Task: estimate the MACE-MPA-0+D3(BJ) (machine-learned potential) result for K3Ca2SbO6 (Fddd) (uniaxial strain ε = -3.6% along [010]).
Answer: energy relative to the unstrained cell 8.541 meV/atom and uniaxial stress, positive in tension -5.344 GPa

Task: estimate the PET-OMat-S (machine-learned potential) result for W2C (P-31m) (+2.4% biaxial strain parallel to (10-10), zero out-of-plane strain).
Answer: energy relative to the unstrained cell 31.75 meV/atom and mean in-plane stress, positive in tension 15.66 GPa